Calculated properties

crystal	space group	method	mean atomic volume [Å³ per atom]
TiRhSi	Pnma	DFT-PBEsol	14.1
LaBiCu2O2Te2	P4mm	MACE-MPA-0 (machine-learned potential)	20.3